Formula & Space group & System & Functional & Remark & ΔE relative to the P3m1 ordered structure (38% unlike pairs) [meV atom⁻¹] \\
\hline
Ga3Al5N8 & P3m1 & P3m1 order with 12% unlike pairs & DFT (PBEsol) & - & -1.622 \\
ordered Mg0.5Zn0.5O & P3m1 & P3m1-type order, 12% pairs of dissimilar atoms & r2SCAN meta-GGA & doubtful: it includes the strain energy of another functional's geometry & 2.863 \\